We ran LDA on Al3Ga3NP3As2 (Pm) (remark: doubtful: it includes the strain energy of another functional's geometry) and found that its Ga6NP3As2–Al6NP3As2 mixing energy (Pm endmembers as reference) is 11.05 meV atom⁻¹.